Compound & Symmetry & Case & Functional & Remark & Result & lab value \\
\hline
(1 0 1)-oriented ZnBa$_{2}$ surface & I4/mcm & 5.5 Å thick film & SevenNet-l3i5 (machine-learned potential) & - & surface energy σ 0.1 J/m² & - \\
CsI2Br & Pnma & - & r2SCAN meta-GGA & - & unit-cell parameter a 10.99 Å; unit-cell edge length b 6.721 Å; c lattice constant 9.852 Å; crystallographic density D$_{x}$ 4.260 g/cm^3; ⟨d$_{NN}$⟩ 3.054 Å; smallest interatomic separation 2.840 Å & - \\
Sn$_{3}$TaS$_{6}$Se$_{2}$ & Pm & - & rVV10 & without LO-TO splitting & maximum zone-center phonon frequency (no LO-TO splitting) 332 cm^-1 & - \\
(1 0 0)-oriented Al$_{3}$GaLa surface & I4mm & 4.3 Å thick film & r2SCAN meta-GGA & - & E$_{vac}$ − E$_{F}$ 4.2 eV & - \\
(11$\bar{2}$0)-oriented Bi$_{2}$PtNi surface & P$\bar{3}$m1 & 6.4 Å thick film & r2SCAN meta-GGA & - & E$_{vac}$ − E$_{F}$ 4.5 eV & - \\
Ni$_{5}$PdTe$_{8}$ & F$\bar{4}$3m & - & r2SCAN meta-GGA & - & density of electronic states g(E) within roughly 0.4 eV on either side of the Fermi level 0.577 states/eV per atom & - \\
FePrSi & P4/nmm & - & DFT (PBEsol) & - & net magnetization 0.6 Bohr magnetons per atom & - \\
Ge$_{7}$SSe$_{2}$Te$_{4}$ & Cm & neutral Se vacancy defect (6-fold site), 42-atom supercell, elemental reference states & HSE06 hybrid DFT & doubtful: it includes the strain energy of another functional's geometry & energy of formation 2.6 eV & - \\
(10$\bar{1}$1)-oriented Fe$_{2}$Sb$_{3}$ surface & R$\bar{3}$c & 10.4 Å thick film & DFT (PBEsol) & - & ⟨d$_{NN}$⟩ 2.476 Å; film thickness (nucleus to nucleus) 9.267 Å; smallest interatomic separation 2.442 Å & - \\
LaPt4Ag & F-43m & In substituting for Ag, 1 in 8 & r2SCAN meta-GGA & - & substitution energy E$_{sub}$ -0.9 eV & - \\
(0 0 1)-oriented NiBaSb surface & P2$_{1}$3 & 13.6 Å thick film & r2SCAN meta-GGA & - & surface energy σ 0.6 J/m² & - \\
zinc-blende BeSe & F$\bar{4}$3m & Rh-on-Be substitution, sublattice concentration 1/27 & PBEsol+SOC & - & calculated widest band gap in the vicinity of the Fermi level 0.977 eV; calculated E$_{LUMO}$ − E$_{HOMO}$ 0.047 eV & undoped BeSe (adamantine, F-43m): band gap 4.3 eV (300 K) \\
(11$\bar{2}$0)-oriented Al$_{2}$BPAs$_{2}$ surface & P3m1 & 3.7 Å thick film & DFT (PBEsol) & - & surface energy σ 0.4 J/m² & - \\
Zn$_{6}$Hf$_{2}$Y & P6/mmm & neutral Y on the Zn site, 27-site supercell & DFT-LDA & - & density of electronic states g(E) within roughly 0.4 eV on either side of the Fermi level 0.570 states/eV per atom & - \\
CaSrSi & F$\bar{4}$3m & neutral Ca on the Sr site, 24-atom supercell, elemental reference states & DFT (PBEsol) & - & energy of formation -0.1 eV & - \\
(1 1 0)-oriented CuPdHf surface & P4/mmm & 9.5 Å thick film & HSE06 hybrid DFT & doubtful: it includes the strain energy of another functional's geometry & surface energy σ 1.7 J/m² & - \\
RuNb$_{2}$ & I4/mmm & - & DFT (PBEsol) & - & formation energy per atom -0.2 eV per atom & - \\
(0 1 0)-oriented Hg$_{2}$MgTe$_{3}$ surface & Imm2 & 13.8 Å thick film & HLE16 & - & ionization energy 6.8 eV & - \\
Ag2CuAl2 & R-3m & (10-11) surface, 9.9 Å film & EAM (force field) & - & surface energy σ 1.2 J/m² & - \\
Cu$_{4}$NiCo & R$\bar{3}$m & - & SevenNet-l3i5 (machine-learned potential) & without LO-TO splitting & maximum zone-center phonon frequency (no LO-TO splitting) 264 cm^-1 & - \\
Cs2PtF4Br2 & I4/mmm & - & N12 & - & effective mass of electrons 0.60 m_e & - \\
Ga$_{6}$Fe$_{6}$Sc & C2/m & - & r2SCAN meta-GGA & - & unit-cell parameter a 9.803 Å; unit-cell edge length b 8.562 Å; c lattice constant 4.972 Å & - \\
triclinic CuWO4 & P-1 & Bi substituting for W, 1 in 4 & N12 & not the ground state; doubtful: the moment doesn't fit the electron count, so bands are partly filled on this k-mesh & net spin magnetisation per cell 1.726 μ_B; highest spin moment of any atom 0.601 μ_B & - \\
(1 0 0)-oriented NiNbSi$_{2}$ surface & P4/nmm & 7.1 Å thick film & TM & - & density of electronic states g(E) within roughly 0.2 eV on either side of the Fermi level 0.770 states/eV per atom; highest spin moment of any atom 0.002 μ_B & - \\
(11$\bar{2}$0)-oriented PdY$_{2}$As$_{2}$ surface & P6$_{3}$mc & 8.5 Å thick film & r2SCAN meta-GGA & - & calculated electronic band gap 0.3 eV & - \\
Ti$_{3}$ZrHfN$_{5}$ & I4mm & - & SG4 & - & density of electronic states g(E) within roughly 0.4 eV on either side of the Fermi level 0.417 states/eV per atom & - \\
SnTi$_{2}$Hf$_{2}$S$_{10}$ & - & As-on-S substitution (next to 1 Sn and 2 Ti) in a sheet, sublattice concentration 1/30 & r2SCAN meta-GGA & - & unit-cell parameter a 3.551 Å; unit-cell edge length b 31.25 Å; thickness between the outermost atoms 3.449 Å; average distance from the dopant site to its 3 nearest neighbors 2.702 Å; relative variation of the area per atom -0.074 % & - \\
(1 1 0)-oriented NiK$_{2}$F$_{6}$ surface & Fm$\bar{3}$m & 8.6 Å thick film & DFT (PBEsol) & - & calculated minimum vertical band gap 1.445 eV & - \\
PdRh$_{2}$Nb & P4/mmm & Au-on-Pd substitution, sublattice concentration 1/8 & revTPSS & doubtful: it includes the strain energy of another functional's geometry & substitution energy E$_{sub}$ 0.4 eV & - \\
(0 1 0)-oriented SnZnO$_{3}$ surface & Pnc2 & 3.9 Å thick film & HSE06 hybrid DFT & - & ionization energy 7.1 eV & - \\
TlLiKSb & R3m & - & DFT (PBEsol) & - & bulk modulus B$_{0}$ 18 GPa & - \\
(1 0 0)-oriented HfTlSe$_{2}$Cl surface & P2$_{1}$/m & 8.2 Å thick film & HSE12 & - & calculated minimum vertical band gap 2.658 eV & - \\